When a shorted capacitor of tetragonal (P4mm) PbZr0.5Ti0.5O3 (001) between V(001) electrodes (17 cation planes thick, ending in (Zr,Ti)O2, ordered alloy, bcc V strained to fit the film, abrupt single-domain model, at the interface that the polarization points toward) is calculated with r²SCAN+rVV10 (remark: not checked against measurements; the electrode is strained by up to 5.3%), the interfacial Zr–V contact density (Zr in the film, V in the electrode) is 15.7 per nm², the shortest Zr(film)–V(electrode) distance is 2.79 Å and the mean interfacial bond length between film Zr and electrode V is 2.89 Å.